Calculated properties

CuAuAl2S4 [I-4] by r²SCAN => V/N 20 Å3/atom
Pb2IrBiO6 [R-3] by GGA-PBEsol => V/N 14 Å3/atom
WRu [Pmma] by HSEsol+SOC => V/N 14 Å3/atom
TaIrCoAl [R3m], -3% biaxial strain in the (110) plane by GGA-PBEsol => V/N 14 Å3/atom